Computed values

Crystal & Symmetry & System & Method & Median optical transition energy E_med [eV] \\
\hline
LiORb & F-43m, No. 216 & - & MVS & 7.458 \\
Rb2NaAsCl6 & Fm-3m & - & TASK & 10.58 \\
F4HgSr & P4/mmm, No. 123 & - & r2SCAN & 12.06 \\
Sc3RbCu2O6 & C2/m & - & CAM-B3LYP & 12.28 \\
MgPb2S2Se & I4/mmm, No. 139 & - & HSE06+BSE & 3.470 \\
ClK2ORb & P4/mbm, No. 127 & - & MN15-L & 6.535 \\
LiO2Y & R-3m, No. 166 & - & HSE06+BSE & 7.460 \\
MgSe3Sr2 & Immm, No. 71 & on the lattice of Ca2MgSe3 & WC & 5.737 \\